Computed values

## ScSb in F-43m
HSE06+D3 results
computed minimum direct energy gap: 2.09 eV
computed band-gap energy (incl. SOC): 1.92 eV
crystallographic density D_x: 4.07 g/cm³
decomposition energy (negative if stable): 694 meV per atom